Computed values

With r2SCAN + spin-orbit coupling, we obtain for conduction-band electrons in C2 N4 Sr1 Zn1 (Cmcm) a thermoelectric power (TEP) at 600 K with doping of 1e+18 per cubic centimetre of -600 μV/K, a thermoelectric power (TEP) at 600 K with doping of 1e+19 per cubic centimetre of -403 μV/K, a thermoelectric power (TEP) at 600 K with doping of 1e+20 per cubic centimetre of -209 μV/K and a thermoelectric power (TEP) at 600 K with doping of 1e+21 per cubic centimetre of -64 μV/K.

With HSE06 + spin-orbit coupling, we obtain for electrons in BaZnCl4 (Pbcn) a thermoelectric power (TEP) at 600 K with doping of 1e+18 per cubic centimetre of -486 μV/K, a thermoelectric power (TEP) at 600 K with doping of 1e+19 per cubic centimetre of -291 μV/K, a thermoelectric power (TEP) at 600 K with doping of 1e+20 per cubic centimetre of -123 μV/K and a thermoelectric power (TEP) at 600 K with doping of 1e+21 per cubic centimetre of -60 μV/K.